DFT results

When S [P3221] (+1.5% uniaxial strain along [0001], other dimensions held) is calculated with PET-OMat-S+D3(BJ) (machine-learned potential) (remark: doubtful: it relaxed to a cell whose proportions differ from the given one's by over 8%), the strain energy Es is 2.023 meV atom⁻¹ and the longitudinal stress in uniaxial tension (+) or compression (−) is 1.844 GPa. We ran DFT-PBEsol on Nb3MoRu2 [P4/mmm] (+0.75% uniaxial strain along [001]) and found that its strain energy Es is 0.650 meV atom⁻¹ and its longitudinal stress in uniaxial tension (+) or compression (−) is 2.065 GPa. We ran DFT-r2SCAN on UNi4Al [F-43m] (+2% biaxial strain in the (001) plane) and found that its strain energy Es is 6.826 meV atom⁻¹ and its direction-averaged in-plane stress σip (positive for tension) is 3.990 GPa. When Co4 Nb1 Pt1 [#216] (-1.5% equibiaxial strain in (001)) is calculated with PET-OMat-S (machine-learned potential), the strain energy Es is 5.901 meV atom⁻¹ and the direction-averaged in-plane stress σip (positive for tension) is -5.125 GPa. We ran DFT-r2SCAN on Br1 Cs2 F3 Pd1 [#38] (-0.75% equibiaxial strain in (001)) and found that its strain energy Es is 0.453 meV atom⁻¹ and its direction-averaged in-plane stress σip (positive for tension) is -0.268 GPa. When hexagonal boron nitride (+1.5% uniaxial deformation along [1-100], cell otherwise fixed) is calculated with rev-vdW-DF2, the strain energy Es is 5.279 meV atom⁻¹ and the longitudinal stress in uniaxial tension (+) or compression (−) is 12.78 GPa. We ran PET-OMat-S (machine-learned potential) on Cu6 In1 Sn1 [#187] (+0.75% equibiaxial strain in (0001)) and found that its strain energy Es is 0.856 meV atom⁻¹ and its direction-averaged in-plane stress σip (positive for tension) is 1.257 GPa. When As3 Ba1 [#12] (under uniaxial strain of +1% in the [001] direction) is calculated with PET-OMAD-S (machine-learned potential), the strain energy Es is 0.396 meV atom⁻¹ and the longitudinal stress in uniaxial tension (+) or compression (−) is 0.471 GPa. We ran DFT-r2SCAN on Al4 Pt1 Ru3 [#166] (+0.75% equibiaxial strain in (0001)) and found that its strain energy Es is 1.969 meV atom⁻¹ and its direction-averaged in-plane stress σip (positive for tension) is 3.235 GPa. When Co1 Fe1 Ni10 Pd4 [#12] (under uniaxial strain of +1% in the [010] direction) is calculated with PET-OMat-S (machine-learned potential), the strain energy Es is 0.706 meV atom⁻¹ and the longitudinal stress in uniaxial tension (+) or compression (−) is 1.864 GPa. When β-MoB [Cmcm] (+0.5% biaxial strain in the (100) plane) is calculated with PET-MAD-S 1.6 (machine-learned potential), the strain energy Es is 0.713 meV atom⁻¹ and the direction-averaged in-plane stress σip (positive for tension) is 2.281 GPa. We ran PET-MAD-S 1.6 (machine-learned potential) on Al5 In1 N6 [#156] (-2% equibiaxial strain in (0001)) and found that its strain energy Es is 11.30 meV atom⁻¹ and its direction-averaged in-plane stress σip (positive for tension) is -8.448 GPa. When cubic tripotassium hexafluoroaluminate (+1% equibiaxial strain in (001)) is calculated with DFT-PBEsol, the strain energy Es is 0.634 meV atom⁻¹ and the direction-averaged in-plane stress σip (positive for tension) is 1.032 GPa. We ran DFT (LDA) on Ge2 Se1 Te1 [#123] (under uniaxial strain of -1% in the [110] direction) and found that its strain energy Es is 1.598 meV atom⁻¹ and its longitudinal stress in uniaxial tension (+) or compression (−) is -2.100 GPa. When S1 Te2 Zn3 [#156] (under uniaxial strain of +1% in the [1-100] direction) is calculated with SevenNet-0+D3(BJ) (machine-learned potential), the strain energy Es is 0.267 meV atom⁻¹ and the longitudinal stress in uniaxial tension (+) or compression (−) is 0.338 GPa. We ran SOGGA on Cd2Hg3S5 [R3m] (-1.2% uniaxial strain along [1-100]) and found that its strain energy Es is 0.529 meV atom⁻¹ and its longitudinal stress in uniaxial tension (+) or compression (−) is -0.528 GPa. When Al3 In1 P3 Sb1 [#25] (under uniaxial strain of +1% in the [001] direction) is calculated with DFT-r2SCAN, the strain energy Es is 0.556 meV atom⁻¹ and the longitudinal stress in uniaxial tension (+) or compression (−) is 0.759 GPa. We ran PET-OMat-S (machine-learned potential) on In1 O4 Ru1 [#14] (-1.5% equibiaxial strain in (001)) and found that its strain energy Es is 4.227 meV atom⁻¹ and its direction-averaged in-plane stress σip (positive for tension) is -3.852 GPa. When Pd1 Sn3 [#64] (+2% equibiaxial strain in (100)) is calculated with DFT-r2SCAN (remark: doubtful), the strain energy Es is 8.314 meV atom⁻¹. When As1 Ca2 I1 [#156] (strained +2.25% in shear between [0001] and [1-100]) is calculated with DFT (LDA), the strain energy Es is -0.587 meV atom⁻¹ and the shear stress is -0.254 GPa. When Cd1 Hg3 S4 [#160] (under uniaxial strain of +1.2% in the [11-20] direction) is calculated with GAM, the strain energy Es is 0.436 meV atom⁻¹ and the longitudinal stress in uniaxial tension (+) or compression (−) is 0.521 GPa. When CH3N3O2S [P-1] (+2% uniaxial strain along [001]) is calculated with r²SCAN+D3(BJ), the strain energy Es is 0.032 meV atom⁻¹ and the longitudinal stress in uniaxial tension (+) or compression (−) is 0.113 GPa. We ran PET-OMAD-S (machine-learned potential) on scheelite hafnium germanate (strained +4.5% in shear between [110] and [001]) and found that its strain energy Es is 4.848 meV atom⁻¹ and its shear stress is 3.314 GPa. When Mg1 Se2 Te4 Zn5 [#156] (under uniaxial strain of +1.5% in the [1-100] direction) is calculated with DFT-PBEsol, the strain energy Es is 1.038 meV atom⁻¹ and the longitudinal stress in uniaxial tension (+) or compression (−) is 0.897 GPa. When As3 B7 Sb4 [#146] ((0001) in-plane biaxial strain of -3.6%, no out-of-plane cell relaxation) is calculated with DFT-HSE06 (remark: doubtful: two programs disagree under PBEsol), the strain energy Es is 47.08 meV atom⁻¹. When LiNbO3-type zinc tin trioxide [#161] (under uniaxial strain of +3.6% in the [1-100] direction) is calculated with DFT-PBEsol, the strain energy Es is 9.319 meV atom⁻¹ and the longitudinal stress in uniaxial tension (+) or compression (−) is 7.422 GPa. When Mg4 O7 Zn3 [#166] ((0001) in-plane biaxial strain of -3%, no out-of-plane cell relaxation) is calculated with MACE-MPA-0+D3(BJ) (machine-learned potential), the strain energy Es is 23.35 meV atom⁻¹ and the direction-averaged in-plane stress σip (positive for tension) is -13.73 GPa. When cinnabar cadmium(II) telluride (strained +2.4% in shear between [11-20] and [0001]) is calculated with PET-MAD-S 1.6+D3(BJ) (machine-learned potential), the strain energy Es is 0.889 meV atom⁻¹ and the shear stress is 0.411 GPa. When AgCuO2 [P21/c] (+3.6% shear strain between [100] and [010]) is calculated with DFT-r2SCAN, the strain energy Es is 2.096 meV atom⁻¹ and the shear stress is 1.596 GPa. We ran EAM (force field) on Co2 Ni3 Pd3 [#10] (under uniaxial strain of -2% in the [010] direction) and found that its strain energy Es is 2.466 meV atom⁻¹ and its longitudinal stress in uniaxial tension (+) or compression (−) is -3.263 GPa. We ran PET-OMat-S (machine-learned potential) on As6 Ga4 In3 Sb1 [#8] ((001) in-plane biaxial strain of +2%, no out-of-plane cell relaxation) and found that its strain energy Es is 8.039 meV atom⁻¹ and its direction-averaged in-plane stress σip (positive for tension) is 2.272 GPa. We ran vdW-DF2 on Ge4 Si7 Sn1 [#156] ((0001) in-plane biaxial strain of +3%, no out-of-plane cell relaxation) and found that its strain energy Es is 17.75 meV atom⁻¹ and its direction-averaged in-plane stress σip (positive for tension) is 3.761 GPa.